Computed values

Formula	Case	Method	Remark	O 1s BE (vs. E_vac of the adsorbate-free surface, one-point calibration to experiment) [eV]	O 1s core-level shift with respect to the substrate line [eV]	O 1s CLS in the initial-state approximation, relative to the substrate peak [eV]	Final-state component of the O 1s CLS (referenced to the substrate line) [eV]
OH-terminated m-HfO2(-111) (terminal OH: 2.3 nm⁻², bridging OH: 2.3 nm⁻²)	surface O atom (bonded to Hf, and to Zr of the adsorbate; accepting an H bond from O; level with the adsorbate-free surface's top heavy atom) beside the adsorbed product of the step O-Zr(NMe2)3* + H2O → O-Zr(NMe2)2(OH)* + HNMe2 (earlier: Zr(NMe2)4 binds at O-H and loses NMe2 as HNMe2), 0.76 nm⁻² coverage	r2SCAN ΔSCF on r2SCAN+rVV10 geometries	its lab check passed, but had no case like this; the product may have lower forms	534.91	-0.29	-0.30	0.01